Calculated properties

formula; symmetry; functional; result; observed
silver (Ag); R-3m, rhombohedral; r²SCAN+rVV10; "mean surface energy of the equilibrium shape 1.25 J/m²; share of the equilibrium shape on its main form of face 18 %; flatness of the equilibrium shape 1; elongation of the equilibrium shape 1.03; sphericity of the equilibrium shape 0.95; formation energy of a 5 nm particle 0.169 eV per atom"; Ag (Fm-3m): mean surface energy 1.14 J/m² (crystal-vapor)
ZnMo2O4; C2/c, monoclinic; r²SCAN+U; "mean surface energy of the equilibrium shape 1.19 J/m²; share of the equilibrium shape on its main form of face 43 %; flatness of the equilibrium shape 1.51; elongation of the equilibrium shape 1.05; sphericity of the equilibrium shape 0.86; formation energy of a 5 nm particle -1.665 eV per atom"; -
GaTaW8Se3S15; P-3m1; r²SCAN+rVV10; "mean surface energy of the equilibrium shape 0.35 J/m²; share of the equilibrium shape on its main form of face 78 %; flatness of the equilibrium shape 9.21; elongation of the equilibrium shape 1"; -
AcRh; P6_3/mmc, hexagonal; DFT (r2SCAN); "mean surface energy of the equilibrium shape 1.03 J/m²; share of the equilibrium shape on its main form of face 25 %; flatness of the equilibrium shape 1; elongation of the equilibrium shape 1.07; sphericity of the equilibrium shape 0.96; formation energy of a 5 nm particle -0.530 eV per atom"; -